gaseous Ti(MeCp)Br3 by PBE0-D3(BJ) => shortest Ti-C distance (centre to ligand) 2.328 Å, longest Ti-C distance (centre to ligand) 2.352 Å, Ti-Br distance (centre to ligand) 2.373 Å, intrinsic atomic orbital charge on the central Ti 1.10 e, Bader charge on the central Ti 1.88 e
interstitial H2 molecule in a-InGaZnO of composition In:Ga:Zn = 1:1:2, sites beside voids, averaged by DD-PBE0 + transition-state theory with r2SCAN prefactors (remark: a learned potential made the glass; not checked against measurements) => log10 of the lowest-barrier hop's rate per second (charge 0, from H2 to one H on metal and a hydroxyl, at 100 °C) 5.5, log10 of the lowest-barrier hop's rate per second (charge 0, from H2 to one H on metal and a hydroxyl, at 250 °C) 7.3, log10 of the lowest-barrier hop's rate per second (charge 0, from H2 to one H on metal and a hydroxyl, at 400 °C) 8.3
Si(100)-(2×1):H with H–Si–Si–H dimers, Al atom (in C4H10Al; bonded to 2 C, and to Si of the surface) of the adsorbed product of the step Si-H* + AlEt3 → Si-AlEt2* + C2H6, at a coverage of 0.85/nm² by r2SCAN ΔSCF on r2SCAN+rVV10 geometries (remark: its lab check passed, but had no case like this; its calibration, in a metal, may not carry over; the product may have lower forms) => core-level Al 2p3/2 binding energy (from the vacuum level of the adsorbate-free surface, calibrated to one measured line) 77.86 eV
Cu (Fm-3m, no. 225), pair of hydrogen and oxygen interstitials, 108-site supercell, H–O distance 5.08 Å, no shared host neighbors, H coordinated by 6 Cu and O by 6 Cu by RPBE on rescaled r2SCAN geometries (remark: not checked against measurements) => binding energy (positive if they attract) 0.001 eV
interstitial H near the interface of Si0.75Ge0.25 strained to Si(001), 8.3 Å from interface 1 inside Si0.75Ge0.25, charge-dependent bonding: 2 Si at +1, 1 Si at -1 by r²SCAN (remark: one site in one model; shallow levels aren't counted) => stable charge with the Fermi level at the VBM of Si0.75Ge0.25 1 e, stable charge with the Fermi level at the CBM of Si0.75Ge0.25 -1 e
amorphous phase of In-Ga-Zn-O with 2:2:1 cation stoichiometry, In atom (bonded to 6 O at 2.09 to 2.30 Å), non-defective cell, melt-quench realization 3 by r²SCAN (remark: such values missed their lab check, which had only other elements; a learned potential made the glass) => quadrupole coupling C_Q of ¹¹⁵In -137 MHz, field-gradient asymmetry η 0.70
SiF* adlayer on HfSi(210) (Si termination, b < c < a), supercell area of 1.07 nm² by RPBE//rev-vdW-DF2 (remark: not checked against measurements) => mean formation energy per adsorbate (15.0 per nm², against HF(g), SiH4(g) and H2(g)) -0.40 eV
amorphous In-Ga-O with In:Ga = 1:1, O atom (bonded to 3 In and 1 Ga; 2.68 Å from the defect) at interstitial H (charge +1; as a hydroxyl; nearest metals Ga at 2.3 Å, Ga at 2.3 Å, Ga at 2.5 Å, Ga at 2.9 Å and In at 3.2 Å) by r²SCAN (remark: not checked against measurements; a learned potential made the glass; without the cell's charged background, about 0.2 eV higher per unit of positive charge; with the core hole its sign may differ) => initial-state O 1s binding-energy shift (relative to its element's mean in the defect-free film) 0.01 eV, initial-state O 1s binding-energy shift (relative to the same atom without the defect) 0.08 eV
Rh (Fm-3m), C migration by the interstitial mechanism, path: the lowest for long-range travel by GGA-PBEsol (remark: this method missed its lab check) => lowest principal value of the saddle's elastic dipole less the ground state's orientation average (positive if it expands the crystal) -6.3 eV, middle principal value of the saddle's elastic dipole less the ground state's orientation average (positive if it expands the crystal) 10.8 eV, highest principal value of the saddle's elastic dipole less the ground state's orientation average (positive if it expands the crystal) 10.8 eV
gaseous GaCl2(PH3), name: dichloro(phosphine)gallium by PBE0-D3(BJ)//ωB97X-D3(BJ) (remark: not checked against measurements) => vertical ionization energy 7.97 eV, adiabatic ionization energy 6.72 eV, vertical electron affinity 1.61 eV, adiabatic electron affinity (the anion is in loosely held pieces) 2.61 eV, anion vertical detachment energy (the anion is in loosely held pieces) 3.50 eV
the gas-phase dissociative ionization e⁻ + Al(vinyl)Cl → AlCl + C2H3⁺ + 2 e⁻ by PBE0-D3(BJ)//ωB97X-D3(BJ) (remark: not checked against measurements) => thermochemical threshold energy at 0 K 10.58 eV
isolated neutral Br–Re atom pair, lowest-lying state found, classical elastic scattering, repulsive part of the interaction, vs. relative kinetic energy by scalar-relativistic LDA (remark: not checked against measurements) => momentum-transfer cross section (at 100 eV) 4.80 Å², momentum-transfer cross section (at 300 eV) 3.14 Å², momentum-transfer cross section (at 1000 eV) 1.77 Å², momentum-transfer cross section (at 3000 eV) 0.987 Å²
Al on Mo's site in a stack of monoclinic HfO2(010) between Mo(110) electrodes with 5.6 more O per nm², at interface 1 in the electrode's terminating plane, bound to 9 Mo + 2 O, defect density 9.4×10¹³ per cm² by HSE (remark: one site in one model; only its sign was checked against measurements) => shift of the electron barrier (positive if the effective work function rises) -0.02 eV
atomic H adsorbed on fluorinated monoclinic ZrO2(001), with 7.5 bridging F per nm², coverage 0.93 per nm² by rev-vdW-DF2//r2SCAN+rVV10 (remark: not checked against measurements) => adsorption energy (negative if bound) -1.27 eV, adsorption energy (against half a free H2 molecule) 1.16 eV
Al3Zr (I4/mmm, no. 139), Ni substitutional on Al (NiAl), D0_23-ordered, aluminum site at Wyckoff 4c by GGA-PBEsol (remark: not checked against measurements) => formation energy relative to that of Ni's most stable site (extreme Al-rich limit, where a native defect costs no energy) 0.78 eV, formation energy relative to that of Ni's most stable site (extreme Zr-rich limit, where a native defect costs no energy) 0.00 eV, formation energy relative to that of Ni's most stable site (chemical potentials midway between their two extremes) 0.00 eV
dissociative (e,2e) reaction of gas-phase IrOBr2 leading to neutral IrBr2 and the O⁺ ion by r2SCAN-D4//ωB97X-D3(BJ) (remark: not checked against measurements) => thermochemical threshold energy at 0 K 18.38 eV
the reaction SiCl2OCH(CH3)2* → CH3CH(CH3)O* + SiCl2* on Si-terminated C49-TiSi2(021) (axes a < c < b) by rev-vdW-DF2 (remark: this method missed its lab check) => activation barrier from the adsorbed reactant 0.52 eV
InGaZnO4 (P2/m, no. 10), vacancy–Ga defect pair (VO–GaZn), cations ordered, O site, first shell of 2 Ga + 2 Zn with mean distance 1.99 Å, m_tot = 1 μB at q = +2 and 0 μB at q = +1, metastable (not lowest-energy) state at q = +2 by r2SCAN + one-dimensional multiphonon theory with HSE06 coupling (remark: one charge is never the lowest (negative U); the pair isn't bound at some charges; from an extrapolated curve; near or past the s-wave limit, so it only shows fast capture; such values missed their lab check badly, and real capture can be far faster) => direct multiphonon capture cross-section at 300 K (electron capture at charge +2) 6.7e-12 cm²
gaseous WCl5(OiPr), name: pentachloro(isopropoxo)tungsten by ωB97M-V//ωB97X-D3(BJ) (remark: the ion is at best metastable) => change in the cation's energy on relaxing from the neutral's geometry -1.04 eV
wurtzite AlN(0001) capacitor with Ru(0001) electrodes under short-circuit boundary conditions, 8 cation planes thick, hcp Ru strained to fit the film, abrupt single-domain model by TASK on r2SCAN+rVV10 geometries (remark: the same calculation in HSE06 missed its lab check; sensitive to the k-mesh) => electron barrier (interface that the polarization points away from) 3.88 eV, electron barrier (interface that the polarization points toward) 4.01 eV, hole barrier (interface that the polarization points away from) 2.13 eV, hole barrier (interface that the polarization points toward) 2.00 eV
non-crystalline SiO2 with 4.1 surface OH groups per square nanometer, reaction [C2F3O2]* + Ru(tmm)(CO)3 → [C2F3O2]Ru(tmm)(CO)2* + CO (Ru(tmm)(CO)3 = tricarbonyl(trimethylenemethane)ruthenium) at a full inhibitor layer of CF3COOH (bound by CF3COOH + OH* → C2O2F3* + H2O; 3.4 per nm²), less one molecule per cell,, surface cell area 1.45 nm², p = 10 Pa by transition-state theory on HSE06-D3(BJ)//r2SCAN+rVV10 (remark: not checked against measurements; an unconfirmed saddle; one patch of a glass that a learned potential made; the slab has a lower form; with estimated vibrations) => Arrhenius activation energy of the reaction from the adsorbed state (250 °C) 1.76 eV, log10 of the rate constant of the reaction from the adsorbed state in s⁻¹ (250 °C) -5.1, log10 of the reverse rate constant in s⁻¹ (250 °C) 11.5, log10 of the reaction probability per collision (250 °C) -18.0
formation of the Ru(OAc)2⁺/OAc⁻ ion pair in electron collisions with free Ru(OAc)3 molecules by ωB97M-V//ωB97X-D3(BJ) (remark: not checked against measurements) => thermochemical threshold energy at 0 K 8.13 eV
gas-phase dissociative ionization e⁻ + Zr(NMe2)2(OH)2 → Zr(NMe2)2(OH) + OH⁺ + 2 e⁻ by PBE0-D3(BJ)//ωB97X-D3(BJ) (remark: not checked against measurements) => thermochemical threshold energy at 0 K 18.19 eV
amorphous phase of In-Ga-Zn-O with 2:3:1 cation stoichiometry, Ga atom (bonded to 4 O; 3.03 Å from the defect) at interstitial H (charge -1; as a hydroxyl; nearest metals Ga at 2.5 Å, In at 2.5 Å, Ga at 2.6 Å, Ga at 3.0 Å and Ga at 3.0 Å) by HSE06 on r2SCAN geometries (remark: such values missed their lab check; a learned potential made the glass; it may ionize in a larger cell; metals trap two of the electrons, and in HSE06 such forms are almost never as stable as charge +1) => quadrupole coupling C_Q of ⁷¹Ga -9.8 MHz